Formula, Symmetry, Functional, Remark, Calculated onset energy in excess of the band gap Eg [eV], "E_onset (direct absorption, α = 10/μm) [eV]", Absorption coefficient at 589 nm from direct transitions [per μm], η_max of an ideal 0.5 μm thick solar cell (direct transitions only) [%]
hexagonal Na5AgAs2, P63/mmc, r²SCAN+rVV10 shifted to the HSE06 gap, -, 0.60, 2.11, 9.9, 18.4
trigonal W3MoSe6S2, P3m1, r²SCAN+rVV10 shifted to the HSE06 gap, -, 0.90, 2.14, 9.6, 11.4
monoclinic Cs2CdNp3S8, Cm, r²SCAN+rVV10 shifted to the HSE06 gap, -, 0.04, 2.85, 0.00, 14.4
monoclinic Rb2Ag2USe4, C2/m, r²SCAN+rVV10 shifted to the HSE06 gap, -, 0.53, 2.78, 0.14, 10.7
triclinic C17H9Cl2NO3Zn, P-1, r²SCAN+rVV10 shifted to the HSE06 gap, -, 0.16, 2.39, 0.00, 13.6
monoclinic BaAg2SiTeSe3, Cm, r²SCAN+rVV10 shifted to the HSE06 gap, -, 1.18, 2.96, 0.16, 7.4
hexagonal MgSe2, P63/mmc, r²SCAN+rVV10 shifted to the HSE06 gap, -, 0.16, 2.38, 6.8, 20.0
monoclinic Rb2Sm2ZrSe6, C2/m, r²SCAN+rVV10 shifted to the HSE06 gap, 4f levels left out, 0.64, 2.95, 0.00, 5.0
monoclinic CaP4, P21/c, r²SCAN shifted to the HSE06 gap, -, 0.71, 2.69, 2.2, 13.4
orthorhombic Sr3SbAs, Pmmn, r²SCAN+rVV10 shifted to the HSE06 gap, -, 0.15, 2.16, 6.7, 26.6
monoclinic Rb3AgNi2F9, C2/m, r²SCAN+U shifted to the HSE06 gap, -, 0.01, 2.37, 4.5, 23.2
monoclinic Ce2Te7O17Br2, P2/c, r²SCAN shifted to the HSE06 gap, -, 0.11, 2.94, 0.00, 11.6
monoclinic CaTaO2N, P21/c, r²SCAN shifted to the HSE06 gap, -, 0.12, 3.00, 0.00, 11.6
orthorhombic ScIn3F6, Fmmm, r²SCAN shifted to the HSE06 gap, -, 0.11, 2.39, 0.00, 18.3
monoclinic TlEu(SO4)2, P2/c, r²SCAN shifted to the HSE06 gap, -, 0.06, 2.96, 0.00, 7.8
monoclinic GaTeI7, Pc, r²SCAN+rVV10 shifted to the HSE06 gap, -, 0.13, 2.73, 0.00, 10.6